First-principles data

Crystal, Symmetry, Theory, Largest spin moment on one atom [μB]
LaBiFe₂O₆, Pmn2₁, HSE06 hybrid DFT, 4.243